Q: What does PBEsol+SOC give for LaGaSn [P6/mmm]?
A: The density of states within about 0.2 eV of the Fermi level is 0.358 states/eV per atom.

Task: estimate the LDA result for CuLi7 [Cmmm, orthorhombic] ([010], [100] shear strain component = +4.5%).
Answer: density of states within about 0.2 eV of the Fermi level 0.393 states/eV per atom, energy relative to the unstrained cell 1.774 meV/atom and shear stress 0.792 GPa